DFT results

* Al5InGa2Te4Se4 (Pm): r2SCAN+D3(BJ) CBM effective mass 0.18 m0